Relaxed structures from a DFT study of interstitial C in Ge4SeS3 (P-1)

They can include metastable forms and reference structures, such as a clean host or a free molecule. Learned potentials proposed many of the starting structures, and made any amorphous part.

A periodic cell (CGe72S54Se18), relaxed in r2SCAN+rVV10:
145
Lattice="6.8548 8.5378 -10.6638 6.9353 8.5062 10.6651 10.3842 -8.4173 -10.6642" pbc="T T T"
Se 17.828 0.855 -17.629
Ge 14.501 1.188 -17.333
Ge 16.483 1.855 -14.616
Ge 13.091 4.704 -14.639
Ge 18.827 4.784 -14.636
Ge 14.252 -0.909 -14.506
Se 13.231 2.175 -14.359
Se 18.992 2.252 -14.408
S 21.21 5.147 -14.355
S 16.61 -0.552 -14.271
S 15.459 5.079 -14.326
S 10.298 2.233 -12.251
S 12.591 5.024 -12.266
S 18.36 5.092 -12.26
S 11.447 -3.416 -12.171
S 13.742 -0.562 -12.189
S 16.086 2.272 -12.234
Ge 10.2 4.645 -11.97
Ge 15.974 4.694 -11.957
Ge 11.342 -0.977 -11.91
Ge 12.558 7.42 -11.904
Ge 18.303 7.507 -11.911
Ge 13.701 1.85 -11.846
Ge 15.071 -1.882 -9.569
Ge 13.025 -4.495 -9.497
Ge 12.723 9.512 -9.469
Ge 10.37 -7.167 -9.429
Ge 9.33 -1.703 -9.389
Ge 17.242 1.266 -9.379
Ge 8.144 3.97 -9.399
Ge 19.683 4.052 -9.363
Ge 10.465 6.734 -9.356
Ge 11.676 1.121 -9.331
Ge 13.969 3.947 -9.343
Ge 16.218 6.843 -9.341
Ge 22.004 6.858 -9.319
S 12.64 -2.069 -9.16
S 10.062 -4.858 -9.073
S 9.268 0.731 -9.074
S 14.916 1.087 -9.063
S 11.572 3.541 -9.061
S 8.073 6.383 -9.072
S 13.848 6.455 -9.055
S 10.367 9.163 -9.112
S 16.11 9.265 -9.083
S 17.319 3.679 -9.038
S 19.623 6.458 -9.05
S 21.834 9.255 -9.038
S 6.404 0.674 -6.993
S 12.159 0.718 -6.987
S 5.219 6.33 -6.962
S 10.99 6.365 -6.996
S 16.752 6.454 -6.973
Se 13.185 9.332 -6.971
S 7.41 -4.951 -6.903
Se 9.787 -2.056 -6.91
Se 8.632 3.584 -6.913
Se 18.947 9.294 -6.902
Ge 12.33 -1.709 -6.797
Se 14.359 3.737 -6.828
Ge 9.824 -4.607 -6.745
Ge 6.545 -1.741 -6.723
Ge 8.789 1.037 -6.715
Ge 14.542 1.164 -6.745
Ge 5.38 3.927 -6.718
Ge 11.153 3.961 -6.708
Ge 16.881 4.066 -6.667
Ge 7.591 6.744 -6.718
Ge 13.362 6.773 -6.708
Ge 19.124 6.779 -6.682
Ge 9.956 9.632 -6.748
Ge 15.69 9.699 -6.73
Ge 8.468 -1.059 -3.975
Ge 14.206 -0.979 -3.972
Ge 5.132 1.782 -4.045
Ge 10.845 1.882 -3.98
Ge 16.58 1.923 -3.963
Ge 7.368 4.553 -4.041
Ge 13.086 4.655 -3.965
Ge 9.632 7.558 -3.957
Ge 15.429 7.57 -3.962
Ge 17.658 10.318 -3.951
Ge 14.228 13.232 -3.953
Ge 11.866 10.323 -3.944
Se 16.721 -0.607 -3.754
Ge 18.812 4.671 -3.827
Se 5.194 -0.719 -3.735
Se 10.97 -0.647 -3.74
S 7.493 2.156 -3.706
S 13.212 2.252 -3.661
Se 9.828 5.018 -3.727
Se 15.596 5.048 -3.694
S 12 7.924 -3.668
Se 14.376 10.704 -3.742
S 16.596 13.587 -3.664
S 18.953 2.281 -3.614
S 17.79 7.927 -3.629
Se 4.008 4.969 -3.368
S 2.256 -0.671 -1.579
S 8.072 -0.656 -1.594
S 13.823 -0.592 -1.594
S 4.658 1.997 -1.599
S 10.359 2.191 -1.6
S 16.084 2.231 -1.584
S 7.051 4.957 -1.582
S 12.677 5.07 -1.59
S 9.162 7.878 -1.58
S 14.919 7.903 -1.598
S 11.466 10.73 -1.584
S 13.729 13.545 -1.592
Ge 7.984 1.76 -1.318
Ge 13.698 1.827 -1.297
Ge 12.543 7.489 -1.306
Ge 11.341 13.148 -1.323
Ge 13.657 15.957 -1.252
Ge 2.121 1.731 -1.242
Ge 4.929 4.223 -1.23
Ge 10.326 4.605 -1.228
Ge 16.009 4.647 -1.179
Ge 6.78 7.498 -1.228
Ge 9.087 10.3 -1.243
Ge 14.86 10.312 -1.249
C 4.627 4.462 0.719
Ge 8.331 3.994 1.237
Ge 10.516 6.834 1.233
Ge 11.632 1.166 1.261
Ge 12.82 9.613 1.321
Ge 14.045 3.918 1.367
S 8.133 6.375 1.541
S 5.821 3.518 1.602
S 11.548 3.563 1.583
S 13.892 6.354 1.589
S 10.428 9.237 1.589
S 12.703 12.035 1.593
S 3.014 3.494 3.554
S 8.667 3.553 3.612
Se 5.176 6.365 3.606
S 7.521 9.178 3.622
Se 10.963 6.406 3.718
Se 9.803 12.063 3.792
Ge 11.066 3.876 3.929
Ge 7.67 6.784 3.91
Ge 9.888 9.519 3.947
Ge 5.286 3.907 4.097
Ge 9.602 7.445 6.71

A periodic cell (CGe72S54Se18, charge -2), relaxed in r2SCAN+rVV10:
145
Lattice="6.8548 8.5378 -10.6638 6.9353 8.5062 10.6651 10.3842 -8.4173 -10.6642" pbc="T T T"
Ge 14.523 1.329 -17.379
Ge 14.262 -0.897 -14.626
Ge 16.485 1.881 -14.578
Ge 13.114 4.75 -14.631
Se 14.399 -3.423 -14.399
Se 13.228 2.223 -14.392
Ge 18.849 4.772 -14.421
S 16.629 -0.53 -14.319
Se 18.99 2.247 -14.277
S 15.481 5.096 -14.281
S 21.222 5.147 -14.194
S 11.488 -3.406 -12.285
S 13.758 -0.585 -12.252
S 10.295 2.242 -12.278
S 12.581 5.073 -12.274
S 16.064 2.274 -12.2
Ge 11.37 -0.996 -11.969
Ge 10.181 4.668 -11.992
S 18.342 5.118 -12.027
Ge 13.689 1.826 -11.882
Ge 15.948 4.695 -11.89
Ge 12.533 7.485 -11.927
Ge 18.3 7.545 -11.842
Ge 10.502 -7.303 -9.4
Ge 13.015 -4.656 -9.385
Ge 9.351 -1.696 -9.358
Ge 15.076 -1.642 -9.412
Ge 8.143 3.979 -9.409
Ge 13.891 4.027 -9.443
Ge 19.677 4.04 -9.421
Ge 10.512 6.744 -9.377
Ge 16.253 6.828 -9.359
Ge 11.631 1.198 -9.325
Ge 17.369 1.157 -9.334
Ge 22.031 6.906 -9.333
S 10.436 9.16 -9.204
S 12.763 -2.2 -9.061
S 9.232 0.736 -9.087
S 14.973 0.775 -9.055
S 11.504 3.649 -9.146
S 8.105 6.393 -9.077
S 13.867 6.436 -9.093
S 16.129 9.245 -9.094
S 21.901 9.331 -9.067
S 10.564 -4.923 -9.043
S 17.297 3.581 -9.048
S 19.646 6.462 -9.048
S 7.37 -4.875 -7.029
S 6.394 0.697 -6.989
S 12.024 0.949 -7.018
S 5.245 6.383 -6.987
S 10.999 6.395 -7.024
S 16.776 6.405 -7.002
Se 13.217 9.274 -6.978
Se 9.83 -2.075 -6.884
Se 8.647 3.582 -6.935
Se 14.386 3.654 -6.947
Se 7.511 9.294 -6.947
Se 18.973 9.301 -6.947
Ge 10.049 9.839 -6.918
Ge 11.168 3.952 -6.76
Ge 10.096 -4.637 -6.689
Ge 12.409 -1.803 -6.715
Ge 6.56 -1.723 -6.727
Ge 8.788 1.047 -6.721
Ge 14.366 1.118 -6.699
Ge 5.358 3.974 -6.69
Ge 16.89 4.001 -6.694
Ge 7.636 6.764 -6.711
Ge 13.351 6.756 -6.72
Ge 19.146 6.782 -6.694
Ge 15.714 9.664 -6.724
S 12.589 -4.268 -6.323
Ge 8.497 -1.053 -3.971
Ge 5.036 1.88 -3.968
Ge 10.831 1.874 -3.968
Ge 16.589 1.924 -3.96
Ge 7.286 4.651 -3.965
Ge 13.055 4.656 -3.981
Ge 18.829 4.692 -3.983
Ge 9.639 7.572 -3.987
Ge 15.422 7.578 -3.982
Ge 11.835 10.348 -3.989
Ge 17.655 10.343 -3.976
Ge 14.218 13.23 -3.975
Ge 14.213 -1 -3.909
Se 9.799 5.032 -3.767
Se 14.359 10.702 -3.76
Se 5.183 -0.652 -3.744
Se 10.992 -0.652 -3.698
Se 16.731 -0.607 -3.73
S 7.411 2.242 -3.673
S 13.198 2.257 -3.656
S 18.955 2.296 -3.666
Se 15.56 5.048 -3.744
S 12.008 7.936 -3.695
S 17.792 7.943 -3.673
S 16.602 13.58 -3.689
S 2.289 -0.669 -1.604
S 8.055 -0.611 -1.608
S 4.551 2.188 -1.607
S 10.326 2.226 -1.607
S 16.107 2.252 -1.584
S 6.909 5.038 -1.606
S 12.651 5.089 -1.619
S 9.171 7.847 -1.589
S 14.923 7.897 -1.617
S 11.47 10.72 -1.573
S 13.766 13.537 -1.583
S 13.824 -0.559 -1.536
Ge 2.172 1.783 -1.273
Ge 7.945 1.812 -1.322
Ge 13.719 1.862 -1.276
Ge 10.268 4.652 -1.276
Ge 6.783 7.443 -1.298
Ge 12.532 7.506 -1.337
Ge 14.856 10.312 -1.274
Ge 4.501 4.592 -1.21
Ge 16.056 4.669 -1.247
Ge 9.111 10.244 -1.159
Ge 11.39 13.133 -1.21
Ge 13.714 15.954 -1.24
Ge 5.961 1.057 1.162
Ge 11.644 1.163 1.223
Ge 8.29 3.913 1.28
Ge 13.947 3.978 1.331
Ge 10.489 6.796 1.258
Ge 12.815 9.619 1.334
S 5.916 3.473 1.441
S 11.531 3.577 1.522
S 8.118 6.337 1.585
S 13.884 6.42 1.572
S 10.418 9.208 1.614
S 12.702 12.051 1.61
C 3.217 3.305 3.159
S 8.727 3.515 3.64
Ge 5.176 3.72 3.734
Se 5.163 6.307 3.702
Se 10.979 6.392 3.732
S 7.53 9.139 3.676
Se 9.784 12.062 3.746
Ge 11.136 3.855 3.907
Ge 7.66 6.715 3.95
Ge 9.902 9.525 3.976
Ge 9.608 7.447 6.701

A periodic cell (CGe72S54Se18, charge -1, atomic moments summing to 0.6 μB), relaxed in r2SCAN+rVV10:
145
Lattice="6.8548 8.5378 -10.6638 6.9353 8.5062 10.6651 10.3842 -8.4173 -10.6642" pbc="T T T"
Ge 14.533 1.286 -17.387
Ge 14.264 -0.894 -14.632
Ge 16.478 1.886 -14.584
Ge 13.098 4.755 -14.616
Se 14.396 -3.423 -14.407
Se 13.219 2.226 -14.394
Ge 18.824 4.806 -14.389
S 16.632 -0.525 -14.321
Se 18.984 2.272 -14.308
S 15.468 5.105 -14.277
S 21.207 5.147 -14.186
S 11.485 -3.406 -12.291
S 13.756 -0.587 -12.259
S 10.292 2.243 -12.264
S 12.57 5.074 -12.259
S 16.063 2.274 -12.208
Ge 11.366 -0.994 -11.987
Ge 10.174 4.667 -11.983
S 18.331 5.123 -12.027
Ge 13.687 1.824 -11.895
Ge 15.932 4.691 -11.892
Ge 12.516 7.489 -11.919
Ge 18.291 7.558 -11.843
Ge 10.493 -7.323 -9.411
Ge 12.98 -4.651 -9.384
Ge 9.317 -1.687 -9.389
Ge 15.098 -1.642 -9.424
Ge 8.131 3.98 -9.406
Ge 13.896 4.007 -9.423
Ge 19.676 4.042 -9.417
Ge 10.491 6.747 -9.368
Ge 16.245 6.822 -9.356
Ge 11.633 1.169 -9.343
Ge 17.395 1.164 -9.344
Ge 22.029 6.887 -9.337
S 10.415 9.177 -9.198
S 10.547 -4.931 -9.056
S 12.745 -2.191 -9.125
S 9.24 0.735 -9.065
S 15 0.77 -9.072
S 11.508 3.603 -9.104
S 8.096 6.398 -9.066
S 13.857 6.419 -9.08
S 16.118 9.242 -9.082
S 21.898 9.313 -9.078
S 17.296 3.584 -9.047
S 19.644 6.461 -9.05
S 7.428 -4.903 -7.038
S 6.382 0.701 -6.99
S 12.114 0.817 -7.017
S 5.24 6.379 -6.986
S 10.991 6.386 -7.006
S 16.769 6.404 -7
Se 13.207 9.262 -6.966
Se 9.818 -2.098 -6.899
Se 8.622 3.59 -6.922
Se 14.382 3.625 -6.931
Se 7.495 9.292 -6.938
Se 18.977 9.301 -6.943
Ge 10.013 9.84 -6.929
Ge 12.331 -1.769 -6.833
Ge 10.053 -4.653 -6.701
Ge 6.533 -1.713 -6.712
Ge 8.76 1.056 -6.699
Ge 14.467 1.089 -6.705
Ge 5.351 3.968 -6.689
Ge 11.136 3.967 -6.728
Ge 16.891 4.002 -6.69
Ge 13.357 6.744 -6.712
Ge 7.624 6.753 -6.698
Ge 19.141 6.78 -6.693
Ge 15.711 9.661 -6.713
S 12.593 -4.224 -6.328
Ge 5.031 1.877 -3.97
Ge 10.818 1.885 -3.954
Ge 16.58 1.924 -3.962
Ge 7.278 4.65 -3.959
Ge 13.048 4.659 -3.971
Ge 18.825 4.692 -3.988
Ge 9.643 7.567 -3.97
Ge 15.412 7.582 -3.974
Ge 11.843 10.341 -3.963
Ge 17.645 10.348 -3.966
Ge 14.209 13.232 -3.965
Ge 8.469 -1.04 -3.946
Ge 14.203 -1.013 -3.92
Se 9.791 5.032 -3.753
Se 5.171 -0.654 -3.737
Se 10.965 -0.64 -3.69
Se 16.713 -0.608 -3.732
S 7.406 2.241 -3.668
S 13.188 2.258 -3.656
S 18.952 2.292 -3.673
Se 15.555 5.052 -3.743
S 12.011 7.929 -3.675
S 17.785 7.945 -3.678
Se 14.36 10.707 -3.746
S 16.593 13.582 -3.675
S 2.272 -0.656 -1.599
S 8.039 -0.606 -1.589
S 13.814 -0.555 -1.557
S 4.539 2.189 -1.61
S 10.316 2.23 -1.595
S 16.1 2.248 -1.587
S 6.893 5.04 -1.599
S 12.65 5.085 -1.607
S 9.164 7.853 -1.586
S 14.923 7.895 -1.604
S 11.474 10.721 -1.563
S 13.759 13.537 -1.574
Ge 2.155 1.79 -1.296
Ge 7.931 1.82 -1.314
Ge 13.708 1.866 -1.285
Ge 10.267 4.653 -1.26
Ge 16.053 4.664 -1.255
Ge 6.775 7.449 -1.302
Ge 12.532 7.502 -1.32
Ge 14.853 10.309 -1.263
Ge 4.49 4.596 -1.231
Ge 9.108 10.255 -1.183
Ge 11.385 13.137 -1.201
Ge 13.695 15.954 -1.244
Ge 5.947 1.077 1.179
Ge 11.635 1.165 1.232
Ge 8.277 3.921 1.293
Ge 13.948 3.976 1.318
Ge 10.476 6.802 1.261
Ge 12.803 9.627 1.324
S 5.899 3.489 1.479
S 11.542 3.58 1.542
S 8.103 6.34 1.589
S 13.868 6.418 1.583
S 10.412 9.214 1.609
S 12.693 12.054 1.608
C 3.196 3.344 3.19
S 8.728 3.516 3.653
Se 5.138 6.318 3.703
Se 10.959 6.397 3.741
S 7.532 9.143 3.672
Se 9.778 12.061 3.747
Ge 5.18 3.729 3.777
Ge 11.125 3.859 3.924
Ge 7.646 6.724 3.956
Ge 9.904 9.525 3.975
Ge 9.598 7.447 6.706

A periodic cell (CGe32S24Se8, charge +2), relaxed in r2SCAN+rVV10 with forces of up to 0.22 eV/Å left:
65
Lattice="2.3529 -11.3034 -0.0003 -11.5463 -0.0593 -0.0006 -3.515 2.8268 -10.6645" pbc="T T T"
Ge -8.035 -1.826 -9.456
Ge -6.876 -7.458 -9.448
Ge -1.136 -7.42 -9.424
Ge -10.305 -4.724 -9.365
Ge -4.57 -4.617 -9.381
Ge -2.307 -1.776 -9.36
Ge -5.776 1.059 -9.41
Ge -11.533 0.955 -9.284
S -9.256 -7.932 -9.111
S -3.523 -7.811 -9.132
S -6.952 -5.043 -9.101
S -10.401 -2.295 -9.125
S -4.68 -2.187 -9.087
S -8.136 0.607 -9.07
S -12.709 -5.093 -9.028
S -13.908 0.553 -8.708
S -9.779 -5.116 -7.007
S -4.077 -4.98 -7.026
Se -7.558 -2.196 -6.951
S -10.95 0.534 -6.99
S -5.391 0.653 -6.995
Se -6.411 -7.826 -6.94
Se -1.77 -2.141 -6.911
Se -0.626 -7.74 -6.842
Ge -10.772 -1.891 -6.763
Ge -9.538 -7.513 -6.715
Ge -3.913 -7.39 -6.735
Ge -7.405 -4.726 -6.715
Ge -1.719 -4.645 -6.662
Ge -5.075 -1.823 -6.727
Ge -8.604 0.948 -6.699
Ge -3.238 1.2 -6.607
C -2.935 0.956 -4.568
Ge -10.15 -9.677 -4.121
Ge -1.818 -6.776 -4.123
Ge -4.666 -9.485 -4.027
Ge -7.593 -6.992 -4.011
Ge -11.041 -3.973 -4.047
Ge -5.473 -3.782 -4.005
Ge -8.846 -1.269 -3.978
Se -10.905 -6.483 -3.785
Se -5.15 -6.301 -3.79
S -3.054 -3.282 -3.822
Se -12.001 -0.835 -3.781
Se -6.405 -0.683 -3.783
S -7.164 -9.367 -3.663
S -1.794 -9.333 -3.712
S -8.671 -3.669 -3.72
Ge -2.852 -0.936 -3.731
S 1.141 -9.235 -1.72
S -2.289 -6.281 -1.739
S -0.02 -3.536 -1.665
S -4.505 -9.137 -1.619
S -8.032 -6.505 -1.647
S -5.842 -3.487 -1.627
S -9.159 -0.855 -1.575
S -3.497 -0.639 -1.559
Ge -8.213 -4.066 -1.351
Ge -2.409 -3.881 -1.414
Ge -6.888 -9.675 -1.291
Ge -10.404 -6.866 -1.301
Ge -4.648 -6.71 -1.308
Ge -11.525 -1.203 -1.256
Ge -5.99 -1.091 -1.304
Ge -1.19 -9.532 -1.249

A periodic cell (CGe32S24Se8, charge +2), relaxed in r2SCAN+rVV10 with forces of up to 0.17 eV/Å left:
65
Lattice="2.3529 -11.3034 -0.0003 -11.5463 -0.0593 -0.0006 -3.515 2.8268 -10.6645" pbc="T T T"
Ge -12.633 -7.366 -9.535
Ge -6.847 -7.387 -9.377
Ge -4.559 -4.518 -9.376
Ge -8.112 -1.787 -9.419
Ge -2.292 -1.683 -9.405
Ge -10.352 -4.593 -9.343
Ge -5.671 0.973 -9.302
Ge -11.443 1.064 -9.329
S -3.424 -7.798 -9.06
S -6.923 -4.985 -9.066
S -10.505 -2.185 -9.064
S -4.714 -2.132 -9.135
S -8.059 0.648 -9.056
S -13.845 0.7 -9.083
S -9.212 -7.816 -8.967
S -12.731 -5.049 -8.953
Se -0.644 -7.885 -6.995
S -9.788 -4.974 -6.986
S -4.072 -4.852 -6.962
S -5.118 0.607 -6.963
S -10.889 0.671 -6.974
Ge -3.817 -7.124 -6.9
Se -7.612 -2.125 -6.914
Se -1.926 -1.931 -6.91
Se -6.199 -7.808 -6.828
Ge -7.419 -4.62 -6.674
Ge -5.098 -1.789 -6.727
Ge -10.937 -1.744 -6.691
Ge -2.688 0.681 -6.677
Ge -8.504 0.901 -6.687
Ge -9.606 -7.31 -6.593
Ge -1.66 -4.768 -6.535
C -1.995 -6.866 -6.032
Ge -1.618 -7.105 -4.052
Ge -4.174 -9.567 -3.986
Ge -7.658 -6.806 -3.98
Ge -11.117 -3.81 -4.002
Ge -9.857 -9.564 -3.949
Ge -5.357 -3.831 -3.949
Ge -8.876 -1.118 -3.945
Ge -3.071 -1.098 -3.948
Se -10.887 -6.433 -3.832
Se -5.185 -6.373 -3.762
S -1.703 -9.337 -3.723
S -7.49 -9.193 -3.657
S -8.738 -3.525 -3.671
S -2.954 -3.497 -3.714
Se -12.105 -0.778 -3.734
Se -6.355 -0.751 -3.737
S -2.323 -6.354 -1.956
S -4.578 -9.194 -1.609
S 1.195 -9.163 -1.556
S -8.088 -6.346 -1.615
S -5.812 -3.514 -1.586
S -0.031 -3.511 -1.615
S -9.24 -0.702 -1.565
S -3.458 -0.692 -1.566
Ge -2.4 -3.917 -1.408
Ge -6.976 -9.593 -1.297
Ge -1.199 -9.585 -1.286
Ge -4.653 -6.791 -1.324
Ge -8.207 -3.913 -1.3
Ge -10.437 -6.799 -1.237
Ge -11.611 -1.151 -1.232
Ge -5.856 -1.097 -1.23

A periodic cell (CGe32S24Se8), relaxed in r2SCAN+rVV10 with forces of up to 0.20 eV/Å left:
65
Lattice="2.3529 -11.3034 -0.0003 -11.5463 -0.0593 -0.0006 -3.515 2.8268 -10.6645" pbc="T T T"
Ge -2.262 -1.755 -9.486
Ge -6.835 -7.451 -9.361
Ge -1.066 -7.414 -9.39
Ge -8.009 -1.769 -9.374
Ge -5.667 1.013 -9.382
Ge -11.533 1.072 -9.364
Ge -10.407 -4.571 -9.292
Ge -4.598 -4.585 -9.321
S -4.65 -2.128 -9.197
S -9.228 -7.78 -9.134
S -7.003 -5.028 -9.108
S -10.406 -2.116 -9.057
S -13.949 0.598 -9.137
S -3.416 -7.913 -9.038
S -12.821 -5.085 -8.995
S -8.012 0.643 -8.961
S -9.861 -4.978 -6.977
S -4.301 -4.628 -6.955
Se -1.758 -2.136 -6.975
S -5.115 0.649 -7.009
S -11.303 0.768 -7.03
Se -6.357 -7.763 -6.887
Se -0.5 -7.843 -6.93
Se -7.446 -2.196 -6.927
Ge -9.587 -7.385 -6.753
Ge -4.882 -2.087 -6.777
Ge -7.456 -4.698 -6.727
Ge -10.851 -1.573 -6.721
Ge -2.43 0.954 -6.722
Ge -3.786 -7.597 -6.646
Ge -1.912 -4.659 -6.646
Ge -8.28 1.03 -6.56
C -3.952 -9.642 -6.149
Ge -3.673 -9.872 -4.145
Ge -9.867 -9.568 -4.041
Ge -7.679 -6.778 -4.023
Ge -1.875 -6.775 -4.017
Ge -11.116 -3.892 -3.999
Ge -5.293 -3.923 -4.016
Ge -8.917 -1.121 -3.995
Ge -3.047 -1.148 -4
Se -5.156 -6.433 -3.8
Se -6.282 -0.919 -3.809
Se -12.078 -0.788 -3.78
S -1.535 -9.253 -3.703
S -7.515 -9.186 -3.722
Se -10.943 -6.416 -3.742
S -2.92 -3.55 -3.694
S -8.746 -3.524 -3.692
S -4.549 -9.233 -2.032
S 1.215 -9.17 -1.645
S -2.293 -6.365 -1.629
S -8.082 -6.346 -1.621
S -5.784 -3.579 -1.63
S -0.025 -3.496 -1.618
S -3.401 -0.76 -1.586
S -9.223 -0.702 -1.593
Ge -6.916 -9.593 -1.418
Ge -4.642 -6.846 -1.355
Ge -1.139 -9.644 -1.265
Ge -8.192 -3.935 -1.331
Ge -2.411 -3.939 -1.317
Ge -11.615 -1.135 -1.258
Ge -10.437 -6.809 -1.246
Ge -5.792 -1.166 -1.247

A periodic cell (CGe32S24Se8), relaxed in r2SCAN+rVV10 with forces of up to 0.54 eV/Å left:
65
Lattice="2.3529 -11.3034 -0.0003 -11.5463 -0.0593 -0.0006 -3.515 2.8268 -10.6645" pbc="T T T"
Ge -1.321 -7.149 -9.86
Ge -11.409 1.066 -9.643
Ge -6.899 -7.402 -9.403
Ge -13.729 -1.926 -9.429
Ge -7.958 -1.748 -9.376
Ge -10.351 -4.59 -9.293
Ge -4.639 -4.643 -9.323
S -13.774 0.622 -9.25
Ge -5.621 1.051 -9.291
S -9.252 -7.917 -9.093
S -12.788 -4.877 -9.054
S -4.555 -2.223 -9.066
S -10.339 -2.136 -9.112
S -3.52 -7.876 -9.046
S -7.05 -4.988 -9.005
S -8.024 0.659 -8.944
S -11.014 0.54 -7.224
Ge -2.556 1.33 -7.09
S -4.076 -5.018 -6.969
Se -6.389 -7.768 -6.899
Se -0.594 -7.663 -6.853
S -10.016 -4.683 -6.92
Se -7.399 -2.092 -6.889
Se -1.665 -2.118 -6.902
S -4.818 0.586 -6.926
Ge -9.635 -7.746 -6.705
Ge -3.865 -7.409 -6.662
Ge -1.701 -4.647 -6.665
Ge -10.623 -2.189 -6.709
Ge -4.845 -1.847 -6.68
Ge -7.614 -4.637 -6.624
Ge -8.617 1.047 -6.597
C -12.18 1.464 -6.353
Ge -9.984 -9.662 -4.263
Ge -7.733 -6.777 -3.973
Ge -8.863 -1.129 -3.973
Ge -4.097 -9.506 -3.928
Ge -1.872 -6.781 -3.889
Ge -11.096 -3.963 -3.908
Ge -5.337 -3.873 -3.945
Ge -3.083 -1.099 -3.93
S -7.578 -9.21 -3.823
Se -12.099 -0.848 -3.831
Se -5.188 -6.391 -3.714
Se -6.347 -0.73 -3.724
Se -10.912 -6.475 -3.616
S -8.722 -3.53 -3.643
S -2.964 -3.497 -3.647
S -1.756 -9.162 -3.533
S -4.692 -9.17 -1.594
S -8.063 -6.38 -1.55
S -5.79 -3.52 -1.577
S -0.04 -3.444 -1.566
S -9.293 -0.661 -1.624
S -3.434 -0.686 -1.556
Ge -7.101 -9.536 -1.451
S -2.321 -6.304 -1.531
S 1.138 -9.136 -1.289
Ge -8.177 -3.955 -1.299
Ge -2.432 -3.876 -1.283
Ge -11.675 -1.06 -1.346
Ge -1.264 -9.577 -1.152
Ge -4.702 -6.743 -1.217
Ge -5.818 -1.106 -1.246
Ge -10.427 -6.77 -1.113

A periodic cell (CGe32S24Se8), relaxed in r2SCAN+rVV10 with forces of up to 0.12 eV/Å left:
65
Lattice="2.3529 -11.3034 -0.0003 -11.5463 -0.0593 -0.0006 -3.515 2.8268 -10.6645" pbc="T T T"
Ge -4.822 -4.344 -9.926
Ge -12.542 -7.486 -9.433
Ge -6.804 -7.42 -9.408
Ge -10.273 -4.652 -9.357
Ge -8.003 -1.773 -9.357
Ge -2.241 -1.753 -9.404
Ge -11.418 0.985 -9.317
Ge -5.646 1.062 -9.335
S -7.073 -4.993 -9.171
S -4.668 -2.009 -9.166
S -9.163 -7.894 -9.061
S -3.357 -7.801 -9.094
S -12.67 -5.092 -9.065
S -10.379 -2.216 -9.056
S -13.813 0.598 -9.036
S -8.049 0.651 -9.049
C -3.326 -5.507 -6.965
S -9.809 -5.04 -7.035
S -4.601 -4.487 -6.994
S -10.904 0.618 -6.976
S -5.159 0.724 -7.002
Se -0.524 -7.791 -6.914
Se -6.204 -7.725 -6.925
Se -7.476 -2.176 -6.888
Se -1.777 -2.243 -6.918
Ge -3.599 -7.507 -6.728
Ge -9.558 -7.414 -6.709
Ge -1.446 -4.807 -6.69
Ge -7.37 -4.733 -6.745
Ge -10.809 -1.81 -6.695
Ge -4.92 -1.765 -6.737
Ge -8.513 1.036 -6.689
Ge -2.8 0.984 -6.67
Ge -9.866 -9.545 -3.981
Ge -4.114 -9.494 -3.983
Ge -11.063 -3.877 -3.967
Ge -8.81 -1.129 -3.959
Ge -3.037 -1.114 -3.958
Ge -7.639 -6.775 -3.949
Ge -1.828 -6.784 -3.925
Ge -5.291 -3.842 -3.892
S -7.498 -9.178 -3.653
Se -10.902 -6.408 -3.708
Se -5.127 -6.359 -3.706
Se -12.082 -0.763 -3.728
Se -6.307 -0.716 -3.713
S -1.718 -9.164 -3.647
S -8.676 -3.531 -3.639
S -2.907 -3.522 -3.616
S -4.589 -9.169 -1.591
S 1.204 -9.16 -1.594
S -8.052 -6.349 -1.558
S 0.015 -3.482 -1.578
S -9.206 -0.702 -1.579
S -3.448 -0.644 -1.568
S -2.291 -6.296 -1.472
S -5.774 -3.507 -1.549
Ge -6.967 -9.588 -1.29
Ge -1.182 -9.558 -1.306
Ge -8.176 -3.915 -1.276
Ge -10.397 -6.811 -1.229
Ge -4.722 -6.766 -1.197
Ge -2.371 -3.808 -1.246
Ge -11.572 -1.125 -1.226
Ge -5.832 -1.077 -1.217

A periodic cell (CGe32S24Se8, charge -2), relaxed in r2SCAN+rVV10 with forces of up to 0.56 eV/Å left:
65
Lattice="2.3529 -11.3034 -0.0003 -11.5463 -0.0593 -0.0006 -3.515 2.8268 -10.6645" pbc="T T T"
S -9.905 -7.248 -9.679
Ge -12.446 -7.559 -9.382
Ge -13.747 -1.788 -9.375
Ge -8.158 -1.742 -9.424
Ge -10.143 -4.804 -9.306
Ge -4.504 -4.683 -9.32
Ge -5.744 1.107 -9.339
Ge -6.944 -7.625 -9.181
S -12.617 -5.103 -9.079
S -4.613 -2.222 -9.072
S -10.485 -2.021 -9.071
Ge -11.306 1.169 -9.104
S -3.541 -7.837 -9.023
S -6.891 -5.112 -9.012
S -13.774 0.625 -9.001
S -8.107 0.66 -8.998
C -8.904 -8.106 -8.553
S -9.675 -5.203 -6.973
S -3.944 -5.036 -6.974
S -5.169 0.637 -6.999
Se -0.428 -7.818 -6.903
Se -7.552 -2.18 -6.938
Se -1.741 -2.155 -6.899
Se -6.244 -7.834 -6.757
S -10.876 0.554 -6.811
Ge -9.384 -7.653 -6.654
Ge -3.737 -7.454 -6.708
Ge -7.355 -4.705 -6.688
Ge -1.564 -4.687 -6.743
Ge -10.744 -1.871 -6.74
Ge -5.035 -1.772 -6.731
Ge -2.784 0.986 -6.677
Ge -8.506 0.935 -6.565
Ge -9.953 -9.549 -4.028
Ge -4.091 -9.527 -4.038
Ge -7.717 -6.739 -4.008
Ge -8.859 -1.175 -4.027
Ge -1.882 -6.751 -3.915
Ge -11.078 -3.938 -3.925
Ge -5.313 -3.861 -3.913
Ge -3.11 -1.118 -3.924
S -7.575 -9.161 -3.847
Se -5.166 -6.371 -3.707
Se -12.158 -0.804 -3.743
Se -6.363 -0.747 -3.727
S -1.733 -9.156 -3.642
Se -10.919 -6.456 -3.646
S -8.712 -3.556 -3.629
S -2.941 -3.507 -3.598
S -4.626 -9.187 -1.716
S -9.276 -0.691 -1.694
S 1.19 -9.183 -1.589
S -8.047 -6.362 -1.557
S -0.01 -3.5 -1.555
Ge -7.041 -9.565 -1.503
S -2.29 -6.343 -1.54
S -5.798 -3.506 -1.544
S -3.5 -0.663 -1.548
Ge -1.211 -9.548 -1.253
Ge -11.634 -1.115 -1.256
Ge -4.683 -6.785 -1.227
Ge -8.182 -3.943 -1.229
Ge -2.39 -3.922 -1.231
Ge -5.896 -1.065 -1.185
Ge -10.385 -6.839 -1.144
